First-principles data

[HSE06 hybrid DFT] AlGeP (space group P3m1, no. 156): formation energy from the elements = -0.43 eV atom⁻¹
[r2SCAN+rVV10] MgCd₃Se₄ (space group I4̄2m, no. 121): formation energy from the elements = -0.91 eV atom⁻¹